First-principles data

Task: estimate the r2SCAN+rVV10 with HSE06 band edges result for Fm-3m Rh(110) on P-3m1 Cs2PtC2(10-10) (remark: this method failed a lab check: a barrier's change between two metals on one substrate).
Answer: electron barrier 1.48 eV and hole barrier 0.04 eV

Task: estimate the r2SCAN+rVV10 with HSE06 band edges result for Pnma ZrPtGe(100) on P-4m2 AlInP2(001) [zincblende (100)] (remark: this method failed a lab check: a barrier's change between two metals on one substrate).
Answer: electron barrier 1.03 eV and hole barrier 1.15 eV

Q: What does r2SCAN+rVV10 with HSE06 band edges give for the Fm-3m Al(100)/Ibam SiS2(010) contact (remark: this method failed a lab check: a barrier's change between two metals on one substrate)?
A: The electron barrier is 1.10 eV and the hole barrier is 2.78 eV.

Q: What does r2SCAN with HSE06 band edges give for the TiPdGe/SiGe(110) interface (remark: this method failed its lab check)?
A: The electron barrier is 0.68 eV and the hole barrier is 0.36 eV.